cubic Mg6GeO8 (Fm-3m), biaxially strained by -1.6% in the (001) plane by GGA-PBEsol → harmonic mean of the directional hole effective masses 1.226 m0, energy relative to the unstrained structure 5.104 meV/atom, average of the two in-plane principal stresses (tension taken as positive) -5.095 GPa
TiMo3As8 (Pm) by PET-MAD-S 1.6 (machine-learned potential) → lowest optical-branch frequency at the BZ center (negative for an imaginary mode) 67.13 cm⁻¹
tetragonal Zr2Si3C5 (I-4m2) by SCAN → electronic density of states near the Fermi level (within about 0.2 eV) 0.082 states/eV per atom
RhSn2 (I4/mcm), +2% biaxial strain in the (001) plane by LAK → electronic density of states near the Fermi level (within about 0.2 eV) 0.362 states/eV per atom, average of the two in-plane principal stresses (tension taken as positive) 3.712 GPa
Pb2Hg3SeTe4 (I4mm) by r²SCAN → theoretical band gap 0.00 eV
trigonal Ga2Sb4N3P3 (P3m1), in the Ga2Al4N3P3 lattice by HSEsol → theoretical band gap 0.00 eV
orthorhombic RuCo2GeSi2 (Amm2), +2% [001] uniaxial strain, lateral dimensions fixed by HSE → theoretical band gap 0.00 eV
trigonal Ba2MnO3 (P-3m1) by PBEsol+DMFT → highest long-lived on-site d-electron moment in the paramagnetic (PM) phase 4.886 μ_B, largest instantaneous d-shell magnetic moment 4.897 μ_B